Calculated properties

indium gallium zinc oxide (R3m, No. 160), Sr atom occupying a Ga lattice site ($\mathrm{Sr_{Ga}}$) by DD-RSH-CAM (remark: a lower state may be missing; the host's gap may be too wide; this method missed its lab check) → acceptor level (0/-) above E$_{v}$ 2.05 eV, acceptor level (0/-) below E$_{c}$ 2.41 eV
magnesium aluminate spinel, B atom occupying an O lattice site ($\mathrm{B_{O}}$) by DD-RSH-CAM (remark: an unsure finite-size correction; the host's gap may be too wide) → transition level (5+/3+) above E$_{v}$ 4.01 eV, transition level (5+/3+) below E$_{c}$ 5.23 eV
Cu2O (Pn-3m), Zn on Cu's site, in its lowest form at each charge by DD-r2SCAN (remark: not checked against measurements) → donor level (+/0) above E$_{v}$ 1.17 eV, pressure coefficient of the (+1/0) transition level relative to the valence band maximum -2 meV/GPa, shift per unit pressure of the (+1/0) trap depth measured from the conduction band edge, E$_{C}$ − E$_{T}$ 23 meV/GPa
silicon carbodiimide nitride (Aea2, No. 41), B interstitial ($\mathrm{B_{i}}$) by DFT-HSE06 (remark: a lower state may be missing; the host's gap may be too narrow; this method missed its lab check) → transition level (3+/+) above E$_{v}$ 1.14 eV, transition level (3+/+) below E$_{c}$ 4.67 eV, donor level (+/0) above E$_{v}$ 2.94 eV, donor level (+/0) below E$_{c}$ 2.87 eV, acceptor level (0/-) above E$_{v}$ 3.39 eV, acceptor level (0/-) below E$_{c}$ 2.42 eV
ZrO2 (Pca21), interstitial Ar by r2SCAN with HSE06 band edges (remark: the carriers may be the host's own; a lower state may be missing; a charge may not be stable; the host's gap may be too narrow; the carriers probably lie mostly on the host's atoms) → acceptor level (0/-) above E$_{v}$ 4.56 eV, acceptor level (0/-) below E$_{c}$ 0.94 eV, double acceptor level (-/2-) above E$_{v}$ 4.79 eV, double acceptor level (-/2-) below E$_{c}$ 0.71 eV
N_O in amorphous In-Ga-Zn-O (In:Ga:Zn = 2:1:2), O site with Ga–O = 1.90 Å and In–O = 2.04, 2.11 Å before defect formation by DFT-r2SCAN (remark: a learned potential made the glass; not checked against measurements, and a related check on crystals missed; one site in one model) → transition level (+/-) above E$_{v}$ 0.36 eV
monoclinic hafnium oxide, complex of a missing O atom and a Zr atom occupying a Hf lattice site ($\mathrm{v_{O}}$–$\mathrm{Zr_{Hf}}$), O site type: 4 × Hf at mean 2.20 Å, spin polarization 1 μB at q = -1 and 0 μB at q = -2 by DD-r2SCAN (remark: the spin is unsure) → double acceptor level (-/2-) above E$_{v}$ 6.15 eV, double acceptor level (-/2-) below E$_{c}$ 0.43 eV
HZO (P2$_{1}$, No. 4), Si interstitial ($\mathrm{Si_{i}}$), ordered phase of the alloy by G0W0 from r2SCAN + r2SCAN relaxation energies (remark: a lower state may be missing; the host's gap may be too narrow; not converged with the cell's size; not checked against measurements) → transition level (2+/0) above E$_{v}$ 4.42 eV, transition level (0/2-) above E$_{v}$ 4.97 eV
Nb on Hf's site beside a vacancy of S in free-standing monolayer 1T-HfS2 by rev-vdW-DF2 (remark: such values missed their lab check) → double donor level (2+/+) above E$_{v}$ 0.51 eV, double donor level (2+/+) below E$_{c}$ 0.71 eV, defect level ε(+2/+1) with respect to the vacuum level -6.01 eV, donor level (+/0) above E$_{v}$ 0.90 eV, donor level (+/0) below E$_{c}$ 0.33 eV, defect level ε(+1/0) with respect to the vacuum level -5.62 eV
N-doped amorphous In-Ga-O (one N_O, In:Ga = 3:1), O site originally coordinated by two Ga at 1.84 and 1.98 Å and two In at 2.24 and 2.43 Å by DFT-r2SCAN (remark: a learned potential made the glass; not checked against measurements, and a related check on crystals missed; one site in one model) → transition level (+/-) above E$_{v}$ 1.11 eV
alpha-quartz silica, C atom occupying an O lattice site ($\mathrm{C_{O}}$), M$_{tot}$ = 1 μ_B at q = -1, M$_{tot}$ = 0 μ_B at q = -2 by DFT-HSE06 → double acceptor level (-/2-) above E$_{v}$ 5.67 eV, double acceptor level (-/2-) below E$_{c}$ 2.16 eV
2H-tungsten diselenide, Ca atom occupying a W lattice site ($\mathrm{Ca_{W}}$) by r2SCAN+rVV10 with HSE06 band edges → acceptor level (0/-) above E$_{v}$ 0.32 eV, acceptor level (0/-) below E$_{c}$ 1.18 eV, double acceptor level (-/2-) above E$_{v}$ 1.05 eV, double acceptor level (-/2-) below E$_{c}$ 0.45 eV
Cl on S's site in free-standing monolayer SnS (puckered) by DFT-HSE06 (remark: such values missed their lab check) → transition level (+/-) above E$_{v}$ 1.83 eV, transition level (+/-) below E$_{c}$ 0.40 eV, defect level ε(+1/-1) with respect to the vacuum level -3.38 eV
cubic scandium oxide (Ia-3, No. 206), Mo atom occupying a Sc lattice site ($\mathrm{Mo_{Sc}}$), lattice site of multiplicity 8 and Wyckoff letter a, bonded to 6 O, bond lengths averaging 2.12 Å by DD-RSH-CAM (remark: less sure for a partly filled d or f shell; the host's gap may be too wide) → acceptor level (0/-) above E$_{v}$ 6.54 eV, acceptor level (0/-) below E$_{c}$ 0.74 eV
Ni atom adsorbed on the surface of a freestanding 1T-PtSe$_{2}$ monolayer by DFT-HSE06 (remark: such values missed their lab check) → acceptor level (0/-) above E$_{v}$ 1.62 eV, acceptor level (0/-) below E$_{c}$ 0.36 eV, defect level ε(0/-1) with respect to the vacuum level -4.51 eV
freestanding 2H-MoTe$_{2}$ monolayer with neighboring Mo and Te vacancies by rev-vdW-DF2 (remark: such values missed their lab check) → double acceptor level (-/2-) above E$_{v}$ 1.29 eV, double acceptor level (-/2-) below E$_{c}$ -0.18 eV, defect level ε(-1/-2) with respect to the vacuum level -3.79 eV
Mg on W's site in free-standing monolayer 2H-WS2 by DFT-HSE06 (remark: a charge is only barely stable; such values missed their lab check) → double acceptor level (-/2-) above E$_{v}$ 2.28 eV, double acceptor level (-/2-) below E$_{c}$ 0.09 eV, defect level ε(-1/-2) with respect to the vacuum level -3.84 eV
4H-silicon carbide, Sr atom occupying a Si lattice site ($\mathrm{Sr_{Si}}$), lattice site of multiplicity 2 and Wyckoff letter a, bonded to 4 C, bond lengths averaging 1.88 Å by DD-RSH-CAM → double donor level (2+/+) above E$_{v}$ 0.49 eV, double donor level (2+/+) below E$_{c}$ 2.85 eV, donor level (+/0) above E$_{v}$ 0.96 eV, donor level (+/0) below E$_{c}$ 2.38 eV, acceptor level (0/-) above E$_{v}$ 1.36 eV, acceptor level (0/-) below E$_{c}$ 1.98 eV
MgO (Fm-3m), Cr on Mg's site, in its lowest form at each charge by DFT-r2SCAN (remark: not checked against measurements) → double donor level (2+/+) above E$_{v}$ 0.18 eV, pressure coefficient of the (+2/+1) transition level relative to the valence band maximum -12 meV/GPa, shift per unit pressure of the (+2/+1) trap depth measured from the conduction band edge, E$_{C}$ − E$_{T}$ 73 meV/GPa
hafnon (hafnium silicate), Cl atom occupying an O lattice site ($\mathrm{Cl_{O}}$) by DD-RSH-CAM (remark: this method missed its lab check) → transition level (+/-) above E$_{v}$ 6.29 eV, transition level (+/-) below E$_{c}$ 2.57 eV
wurtzite gallium nitride (P6$_{3}$mc, No. 186), N antisite on the Ga site ($\mathrm{N_{Ga}}$), M$_{tot}$ = 1 μ_B at q = +3, M$_{tot}$ = 0 μ_B at q = +2 by HISS (remark: this method missed its lab check) → triple donor level (3+/2+) above E$_{v}$ 0.74 eV, triple donor level (3+/2+) below E$_{c}$ 3.32 eV
sellaite (magnesium fluoride), Si interstitial ($\mathrm{Si_{i}}$) by DD-RSH-CAM (remark: a lower state may be missing; a charge may not be stable; the host's gap may be too wide; this method missed its lab check) → double donor level (2+/+) above E$_{v}$ 10.15 eV, double donor level (2+/+) below E$_{c}$ 4.06 eV, donor level (+/0) above E$_{v}$ 10.34 eV, donor level (+/0) below E$_{c}$ 3.87 eV
N_O in amorphous In-Ga-Zn-O (In:Ga:Zn = 2:1:1), at an O site with original bond lengths of 1.83 and 1.84 Å (Ga–O) and 2.03 Å (Zn–O) by DFT-HSE06 (remark: a learned potential made the glass; not checked against measurements, and a related check on crystals missed; one site in one model) → transition level (+/-) above E$_{v}$ 1.70 eV
wurtzite aluminum nitride, Si atom occupying a N lattice site ($\mathrm{Si_{N}}$), global-minimum configuration found for each charge state by DFT-HSE06 (remark: not checked against measurements) → acceptor level (0/-) above E$_{v}$ 2.91 eV, pressure coefficient of the (0/-1) transition level relative to the valence band maximum 11 meV/GPa, shift per unit pressure of the (0/-1) trap depth measured from the conduction band edge, E$_{C}$ − E$_{T}$ 33 meV/GPa